First-principles data

* ZrSi (zirconium monosilicide) [Cmcm], silicon displaced off-center from the zirconium lattice site: r²SCAN relaxation volume in a 192-site supercell 1.0 Å³, d_min(defect–Si) 2.30 Å, Si defect-atom offset from the site center, Δr 0.68 Å, Bader charge on the Si point-defect atom -0.30 e
* non-crystalline In–Ga–Zn oxide with [In]:[Ga]:[Zn] = 2:1:1, O atom (bonded to 2 In and 1 Zn at 1.88 to 2.09 Å), defect-free, quenched sample 7: r²SCAN with semicore states (remark: such values missed their lab check; a learned potential made the glass) electric quadrupole coupling constant C_Q of the O-17 nucleus 3.58 MHz
* 4H-SiC [P63mc], interstitial Ni: HSE (remark: a lower state may be missing; less sure for a partly filled d or f shell; the host's gap may be too narrow; this method missed its lab check) ε(+1/+2) − E_v 0.42 eV, E_c − ε(+1/+2) 2.72 eV, ε(0/+1) − E_v 0.68 eV, donor ionization energy (0/+1) 2.46 eV
* gaseous AsHBr⁺, cation of: bromohydridoarsenic: ωB97M-V//ωB97X-D3(BJ) multiplicity of the most stable spin state 1
* a-Ta2O5 slab with 4.7 surface OH per nm², reaction [C2H3O2]* + Ru(tmm)(CO)3 → [C2H3O2]Ru(tmm)(CO)2* + CO (Ru(tmm)(CO)3 = tricarbonyl(trimethylenemethane)ruthenium) at a full inhibitor layer of acetic acid (bound by AcOH + OH* → C2H3O2* + H2O; 3.9 per nm²), 1.27 nm² cell, gas at 10 Pa: transition-state theory on r²SCAN+rVV10 (remark: not checked against measurements; from a constrained structure, not a true saddle; one patch of a glass that a learned potential made; the slab has a lower form; with estimated vibrations) log10 of the site-normalised net rate (s⁻¹) at 150 °C, parallel reactions not considered -14.7, log10 of the site-normalised net rate (s⁻¹) at 250 °C, parallel reactions not considered -12.0, log10 of the site-normalised net rate (s⁻¹) at 350 °C, parallel reactions not considered -10.1
* clean Cu(110), inhibitor layer of butanethiol (bound by BuSH → C4H9S* + ½ H2), 1.08 nm² cell: rev-vdW-DF2//r²SCAN+rVV10 (remark: r2SCAN+rVV10 missed its lab check on layers' densities and losses) incremental reaction energy per molecule from 5.6 to 6.5 molecules per nm² 0.17 eV
* homogeneous gas reaction in which IrCl3 and Zn(C2H5)2 swap ligands to yield Ir(C2H5)Cl2 and Zn(C2H5)Cl: ωB97M-V//ωB97X-D3(BJ) (remark: not checked against measurements; strong spin-orbit coupling is left out) ΔH‡ (298 K, triplet path, vs. separated reactants) -68.4 kJ mol⁻¹
* the aqueous cleavage of the Ga-N bond of [Ga(OH)3-NH2]⁻ (a cluster model of GaN in an alkali) by HF2⁻, 3 further explicit waters, etchant at 1 mol/L, a path on which the metal first binds the new group: ωB97M-V/SMD//B3LYP-D4 (remark: this method missed its lab check; the change with temperature is unreliable; continuum solvation is poor at so high a charge; the metal has fewer neighbors than in many solids, so may react far more easily than its film; the metal may hold too few waters; ωB97M-V's barriers on metals are below measured ones) Gibbs energy of activation at 80 °C taken as the largest increase from the reactants or any preceding minimum 15.6 kJ mol⁻¹, log10 of the Eyring rate constant per bond (s⁻¹) at 80 °C and 1 M etchant 10.6
* an extra Ru atom in amorphous Ru37Ta37N26, relaxed from the largest voids, mean over sites: r²SCAN (remark: a learned potential made the glass) q_Bader(Ru) at the energy minimum -0.19 e, atomic volume of Ru at its relaxed site from Bader analysis 16.1 Å³, μ(Ru) at the equilibrium site 0.0 μ_B, equilibrium distance between Ru and the closest atom 2.14 Å
* SrPtIn4 [Cmcm], r2SCAN structure, axes a < c < b: PBEsol + Boltzmann transport with a constant mean free path (remark: the same calculation in r2SCAN missed its lab check; a component's sign depends on the scattering that is assumed) ordinary low-field Hall coefficient R_H for B ∥ a at 295 K (negative for electrons) -1.16 ×10⁻¹⁰ m³/C, weak-field ordinary Hall coefficient at 295 K with the magnetic field along the b axis 0.740 ×10⁻¹⁰ m³/C, ordinary weak-field Hall coefficient at 295 K with the field along the c axis (negative for electron-like carriers) 3.45 ×10⁻¹⁰ m³/C, ordinary R_H at 295 K (low-field limit, directional average, negative if electron-like) 1.01 ×10⁻¹⁰ m³/C
* CH3NH* dissociation to CH3* and NH* on the mixed Ni/Si termination of NiSi(010) (b < a < c setting): r²SCAN+rVV10//rev-vdW-DF2 (remark: not checked against measurements) surface reaction energy ΔE, each adsorbate in its own cell -1.04 eV
* InGaZnO4 (IGZO) [P2/m], nearest-neighbor Li_Zn–N_O pair, Ga and Zn ordered in rows, charge +1, spin 1/2, on the O site with 2 Ga and 2 Zn at a mean 2.03 Å, about C1 symmetry, nucleus: O with 2 Ga at 1.89 to 1.90 Å, 1 Li at 2.00 Å and 1 Zn at 2.21 Å, 3.35 Å from the atom with the most spin: r²SCAN on HSE06 geometries (remark: this charge is never the stable one) ¹⁷O C_Q 4.42 MHz, Voronoi spin population of the atom 0.021 electrons
* reaction Mo(Cp)* + O* → Mo(cyclo[CCHCHCHCH])* + OH* on Mo(110): RPBE//rev-vdW-DF2 (remark: this method puts whole depositions too far uphill) surface reaction energy ΔE, each adsorbate in its own cell 0.84 eV
* aqueous [Ti(C6H5O2)(OH)(H2O)4]²⁺, octahedral, singlet, ligand bound by 1 phenolic O, protonated at phenolic O; ligand, in any protonation state: catecholate: B3LYP-D4/C-PCM with no outer waters highest normal-mode frequency (harmonic) 3805 1/cm
* unsupported 10-cation-layer (101) slab cleaved from ferroelectric o-ZrO2 (Pca21), polar axis c, bare, faces named by its polarization as cut: r²SCAN+rVV10 (remark: not checked against measurements; the film left that phase as it relaxed, and what it became depends on the search) slab energy in excess of the bulk crystal divided by the total area of both surfaces 1.909 J m-2, E − E(bulk monoclinic P21/c) 476.5 meV per cation, E_vac at the face with positive polarisation charge referenced to E_vac at the face with negative polarisation charge 0.00 eV
* gaseous SnF4(OH2), name: aquatetrafluorotin: ωB97M-V//ωB97X-D3(BJ) F 2p character of the orbital vacated on vertical ionization 73 %, O 2p character of the orbital vacated on vertical ionization 26 %, √⟨r²⟩ of the orbital emptied upon vertical ionization 2.1 Å
* reaction Ru(C6H6)(chd)(g) + 12 HCOOH(g) → Ru(s) + 24 CO(g) + 19 H2(g), chd: 1,3-cyclohexadiene: r²SCAN+rVV10//rev-vdW-DF2 (remark: this method missed its lab check, putting depositions too far uphill) electronic contribution to the reaction energy 31.23 eV, Δ_rG at 200 °C, p_i = 1 bar for every gas 6.21 eV, Δ_rG at 300 °C, p_i = 1 bar for every gas 2.03 eV, Δ_rG at 400 °C, p_i = 1 bar for every gas -2.17 eV
* Pb-substituted Ruddlesden-Popper Sr3Ti2O7 (2 Pb on Sr sites per 2 f.u.), lowest arrangement found, stress-free, space group P-1, the ideal Ruddlesden-Popper cell's axes a ≤ b, single domain at 0 K and fixed strain: r²SCAN+rVV10 with PBEsol's Born charges and ε∞ (remark: this method missed its lab check) lowest eigenvalue of ε(0) 50.5, middle principal value of the diagonalised static permittivity tensor 61.2, largest principal component of the total (electronic + ionic) static dielectric tensor 148
* an N dangling bond (backed by two Ga and one Al) near the interface of Si3N4 on the polar faces of Al0.25Ga0.75N, 0.8 Å into the Al0.25Ga0.75N from interface 2, the N face, (000-1), of Al0.25Ga0.75N against Si3N4, total charge 0, reaction: N• + H2 → N-H + H: HSE (remark: one path at one site in one model; the released atom ends up bonded, not free; not checked against measurements) reaction energy, ΔE -0.55 eV
* dried a-SiO2 slab with a free OH coverage of 1.4 nm⁻² and strained Si exposed at the surface, C atom (bonded to 3 H and C; C-C 1.48 Å) of intact adsorbed acetone, coverage 0.69 per nm²: r²SCAN ΔSCF on r²SCAN+rVV10 geometries (remark: not checked against measurements; one small patch, and a learned potential made the glass; the surface is metastable, as it has a lower form; at best metastable, as a reacted form is lower; less sure, as electrons probably drifted into a level that the hole pulls down) core-level C 1s binding-energy shift (relative to C bonded to 3 H and C in gaseous acetone) 1.44 eV, final-state (screening) part of the C 1s shift (relative to C bonded to 3 H and C in gaseous acetone) -0.65 eV
* the gas-phase dissociative ionization e⁻ + HCOOH → O2CH + H⁺ + 2 e⁻, parent molecule: formic acid: CCSD(T)//ωB97X-D3(BJ) thermodynamic threshold (T = 0 K) 18.43 eV
* ThSi2-type yttrium disilicide [I41/amd], r2SCAN structure: HSE06 + Boltzmann transport with a constant mean free path (remark: the same calculation in r2SCAN missed its lab check) apparent carrier conc. n_Hall at 295 K (from magnitude of avg. R_H) 3.06 ×10²² cm⁻³, Hall mobility per nm of mean free path at 295 K 1.62 cm² V⁻¹ s⁻¹
* one W atom on free-standing monolayer h-BN with a single B vacancy, where it lands: r²SCAN+rVV10 (remark: this method missed its lab check) perpendicular distance from the mid-plane of the sheet 1.32 Å
* Gd-doped wurtzite AlN with Gd on 8.33% of cation sites, (0001) film at +1% biaxial strain, one quasi-random Al44Gd4N48 cell, single domain: r²SCAN+rVV10 (remark: not checked against measurements) e33 piezoelectric coefficient 1.81 C m⁻², e31 piezoelectric coefficient -0.58 C m⁻², e15 piezoelectric coefficient -0.27 C m⁻², clamped-film piezoelectric coefficient e31,f -1.23 C m⁻²
* clean Co(0001), reaction [C6H5N]H* + CoCp2 → [C6H5N]Co(C5H5)* + CpH (CoCp2 = bis(cyclopentadienyl)cobalt) at a full inhibitor layer of aniline (bound by aniline → C6H6N* + ½ H2; 2.0 per nm²), 1.47 nm² cell: optB88-vdW//r²SCAN+rVV10 (remark: not checked against measurements; a spectator ligand has slipped on or left its metal) transition-state energy referenced to the reactants at infinite separation 0.58 eV, energy of the adsorbed products relative to the separated reactants 0.39 eV
* the reaction SiFN(CH3)2* → N(CH3)2* + SiF* on Si-terminated C54-TiSi2(111): r²SCAN+rVV10//rev-vdW-DF2 (remark: not checked against measurements) surface reaction energy ΔE, each adsorbate in its own cell 0.19 eV
* N vacancy near the interface of Si3N4 deposited on the polar faces of GaN, 3.3 Å into the GaN from interface 2, the N face, (000-1), of GaN against Si3N4, at a site bonded to 4 Ga: HSE (remark: one site in one model; a metastable level; this method missed its lab check) +2/+1 trap level above the valence band edge of amorphous Si3N4 0.37 eV, separation between the amorphous Si3N4 conduction-band edge and the +2/+1 trap level, E_C − E_t 4.08 eV
* rutile SnO2 [P42/mnm], Mo on Sn's site, charge +2: r²SCAN average Bader charge of 4 O atoms 1.9 Å from the defect center -1.15 e, average Bader charge of 2 O atoms 2.0 Å from the defect center -1.18 e, average Bader charge of 2 Sn atoms 3.2 Å from the defect center 2.57 e, average Bader charge of 4 O atoms 3.6 Å from the defect center -1.27 e, average Bader charge of 3 Sn atoms 3.7 Å from the defect center 2.58 e
* an intermediate of the gas-phase ligand exchange NiCl2 + AlH3 → NiHCl + AlH2Cl, triplet, with both the old and the new bonds: ωB97M-V//ωB97X-D3(BJ) (remark: not checked against measurements) enthalpy change from the free reactants at 298 K -174.3 kJ mol⁻¹
* cyclo[CH2CH2CH2CH2CH2CH2CH2CH2] on Al-terminated θ-CuAl2(001): r²SCAN+rVV10//rev-vdW-DF2 (remark: the same calculation in rev-vdW-DF2 missed its lab check) chemisorption or physisorption energy (negative if bound) -0.53 eV, reaction energy of formation from gaseous CH4 and gaseous H2 5.65 eV
* isolated system of one neutral tellurium atom and one neutral bismuth atom, lowest electronic state found, the interaction energy over the bare nuclei's repulsion: scalar-relativistic r²SCAN (remark: not checked against measurements) interatomic screening function at 0.4 Å separation 0.0593, interatomic screening function at 0.45 Å separation 0.0470, interatomic screening function at 0.5 Å separation 0.0381, interatomic screening function at 0.6 Å separation 0.0258, interatomic screening function at 0.7 Å separation 0.0176, interatomic screening function at 0.8 Å separation 0.0123
* amorphous HfO2 with 6.7 OH per nm², reaction O-H* + Ru(EtCp)2 → O-Ru(EtCp)* + EtCpH (Ru(EtCp)2 = bis(ethylcyclopentadienyl)ruthenium) at a full inhibitor layer of butylphosphonic acid (bound by BuPO3H2 + OH* → PC4H10O3* + H2O; 3.3 per nm²), less one molecule per cell,, 1.19 nm² cell, gas at 10 Pa: transition-state theory on r²SCAN+rVV10 (remark: not checked against measurements; an unconfirmed saddle; one patch of a glass that a learned potential made; with estimated vibrations) log10 of the site-normalised net rate (s⁻¹) at 150 °C, parallel reactions not considered -12.7, log10 of the site-normalised net rate (s⁻¹) at 250 °C, parallel reactions not considered -9.5, log10 of the site-normalised net rate (s⁻¹) at 350 °C, parallel reactions not considered -8.3